formula & space group & case & functional & remark & isotropic ¹³⁹La hyperfine coupling a [MHz] & axial ¹³⁹La hyperfine coupling b (A∥ = a + 2b) [MHz] \\
\hline
hexagonal lanthanum(III) oxide & P-3m1 & hafnium atom occupying a lanthanum lattice site adjacent to an oxygen self-interstitial (Hf$_{\mathrm{La}}$–O$_{\mathrm{i}}$), charge 0, spin 1/2, about Cs symmetry, nucleus: La with 7 O at 2.37 to 2.72 Å, 2.42 Å from the atom with the most spin & HSE06 & this charge is never the stable one; the isotropic part lacks core polarization & 62.5 & 21.2 \\